## Al2Zr6O (Fm-3m)
r2SCAN results
bulk elastic modulus: 124 GPa

## AgCd2GaS4(100) [Pmn21] with an Al(110) [Fm-3m] overlayer
r2SCAN+rVV10 results
shortest film–substrate distance: 2.25 Å
interfacial dipole shift: -0.510 eV

## K2SO4(100) [Pnma] with a BaF2(111) [Fm-3m] overlayer
r2SCAN+rVV10 results
work of separation (WoS): 0.303 J m-2
shortest film–substrate distance: 2.42 Å
interfacial dipole shift: 0.595 eV

## LaPO4(010) (monazite type)–W(110) interface
r2SCAN+rVV10 with HSE06 band edges results
Schottky barrier to the conduction band: 3.19 eV

## FeMn2B2 (I-4m2)
r2SCAN results
bulk elastic modulus: 219 GPa

## ZnS(110) [F-43m] deposited on K2PtS2(011) [Immm]
r2SCAN+rVV10 with HSE06 band edges results
ΔE_v (ZnS relative to K2PtS2): -1.33 eV
ΔE_c (ZnS relative to K2PtS2): -0.329 eV

## a-Al2Ca2O5 in contact with GaN
r2SCAN with hybrid band edges results
remark: a learned potential made the glass; this method failed a lab check: barrier for electrons
CBO (Al2Ca2O5 minus GaN): 1.85 eV

## Fm-3m NaCl(110) on Pbam Ca2SnO4(101)
r2SCAN+rVV10 with HSE06 band edges results
ΔE_v (NaCl relative to Ca2SnO4): -1.25 eV
ΔE_c (NaCl relative to Ca2SnO4): 0.964 eV

## Cu(100) [Fm-3m] contact to SiGe(110) [F-43m]
r2SCAN+rVV10 with HSE06 band edges results
remark: this method failed a lab check: a barrier's change between two metals on one substrate
Schottky barrier to the conduction band: 0.798 eV
Schottky barrier to the valence band: 0.210 eV

## LiF(001) (rock salt type)–Ti(0001) interface
r2SCAN+rVV10 results
remark: this method failed a lab check: a work of adhesion's change between two substrates
interfacial cleavage energy: 0.470 J m-2
adhesion energy W_ad (capped at twice the metal's surface energy): 0.475 J m-2
angle of contact: 143 degrees

## Ca2N/1L-MoSSe (S side down) junction
r2SCAN+rVV10 with HSE06 band edges results
remark: this method failed a lab check: a barrier's change between two contacts, against spectra
Schottky barrier to the conduction band: 0.428 eV
Schottky barrier to the valence band: 1.52 eV

## MoO3(100) [Pnma] deposited on TlBr(110) [Pm-3m]
r2SCAN+rVV10 with HSE06 band edges results
ΔE_v (MoO3 relative to TlBr): -3.16 eV
ΔE_c (MoO3 relative to TlBr): -1.81 eV